| crystal | system | theory | remark | cation–anion polar displacement along the film normal in cation plane 13 [Å] | cation–anion polar displacement along the film normal in cation plane 14 [Å] | cation–anion polar displacement along the film normal in cation plane 15 [Å] | cation–anion polar displacement along the film normal in cation plane 16 [Å] | cation–anion polar displacement along the film normal in cation plane 17 [Å] |
|---|---|---|---|---|---|---|---|---|
| SrVO3(001)/BaTiO3(001)/SrRuO3(001) stack, listed top to bottom, with both electrodes SrO-terminated and tetragonal P4mm BaTiO3, short-circuited | 17 cation planes thick, ending in TiO2, cubic perovskite SrRuO3 and cubic perovskite SrVO3 strained to fit the film, abrupt single-domain model, polarized away from the top interface, planes counted from the interface that the polarization points away from | r²SCAN+rVV10 | not checked against measurements | 0.12 | 0.10 | 0.12 | 0.11 | 0.08 |